compound; space group; functional; remark; highest Γ-point phonon frequency [1/cm]
RuCu2Al4; Cmmm; PBEsol; without LO-TO splitting; 384
manganese disilicide (MnSi2); P4/mmm; r²SCAN; without LO-TO splitting; 473
ZnInSiN3; Cc; PET-OMAD-S (machine-learned potential); without LO-TO splitting; 855
IrCu5; R32; PET-OMat-S (machine-learned potential); without LO-TO splitting; 239
K2BaCd2S4; C2/m; PET-MAD-S 1.6 (machine-learned potential); without LO-TO splitting; 291
In6Rh2Pt; P-3m1; SevenNet-0 (machine-learned potential); without LO-TO splitting; 138
MgCdCl2; C2/m; vdW-DF-C09; without LO-TO splitting; 391
B4NPAs2; P-4m2; PBEsol; without LO-TO splitting; 829